Computed values

At the DFT-PBEsol level, orthorhombic NdNiAl$_2$ in Cmcm (under uniaxial strain of +1% in the [001] direction) (remark: doubtful: the cells may be in different spin or electronic states, so their differences needn't come from the stated change) shows an energy relative to the unstrained cell of 0.600 meV/atom.

According to DFT-r2SCAN, tetragonal GeSnTe$_2$ in P4/mmm (sheared by +1.5% between the [001] and [110] axes) has a calculated band gap of 0.0 eV.

According to r²SCAN+D4, monoclinic C$_2$H$_8$N$_4$O$_3$ in P2$_1$/c (remark: doubtful) has a mean electron effective mass of 3.34 electron masses.

At the SevenNet-0 (machine-learned potential) level, BaSrMnSbO6 in F-43m shows a lowest optical phonon at the zone centre (negative if imaginary) of -264.7 cm⁻¹.

According to WC, TaCo in P4/nmm (remark: doubtful: it includes the strain energy of another functional's geometry) has a formation energy of -0.1 eV per atom.

At the WC level, rhombohedral Pd$_3$Te$_8$ in R$\bar{3}$ shows a density of states within about 0.4 eV of the Fermi level of 0.533 states/eV per atom.

According to r²SCAN+D3(BJ), triclinic C$_{16}$H$_4$F$_{10}$N$_4$ in P$\bar{1}$ (at 1 GPa) (remark: doubtful) has a hole mass (harmonic mean over directions) of 2.359 m_e.

At the rev-vdW-DF2 level, HfTa3Si2Ge2 in Pm shows a density of states within about 0.2 eV of the Fermi level of 0.551 states/eV per atom.